At the RPBE//rev-vdW-DF2 level, *CH2CH(CH2)O + *O → *CH2CH(CH)O + *OH on Rh(100) shows an activation energy E_a (reference: reactants adsorbed separately) of 1.10 eV.